First-principles data

Compound & Theory & Remark & log10 of the rate constant for desorption in s⁻¹ at 200 °C & log10 of the rate constant for desorption in s⁻¹ at 300 °C & log10 of the rate constant for desorption in s⁻¹ at 400 °C \\
\hline
MoF$_3$ adsorbate on Mo(321) & detailed balance with unit sticking on rev-vdW-DF2 & this method missed its lab check on binding energies; some starts fell apart, so it may be short-lived & -36.3 & -26.9 & -20.3 \\